crystal; symmetry; system; functional; remark; surface energy per unit area [J m⁻²]
intermetallic Ti8Ta(110) surface; I4/mmm, No. 139; 6.1 Å thin film; optPBE-vdW; doubtful: it includes the strain energy of another functional's geometry; 1.7
intermetallic IrRhPd(0001) surface; P-3m1, No. 164; 13.3 Å thin film; r2SCAN+SOC; doubtful: it includes the strain energy of another functional's geometry; 1.5